Calculated properties

Within harmonic transition-state theory on RPBE//rev-vdW-DF2, the reaction CH3CH2OH* → CH3CH2O* + H* on Mo(110) precovered with 4.5 N(CH3)2 per nm² (1.12 nm² cell) (remark: the layer rearranges into a higher form than its reference, and a lower one may exist; the reactant is unbound in this method, so this means little) is found to have a log10 k$_{fwd}$ (s⁻¹) at 200 °C of 6.8, a log10 k$_{fwd}$ (s⁻¹) at 300 °C of 7.7 and a log10 k$_{fwd}$ (s⁻¹) at 400 °C of 8.4.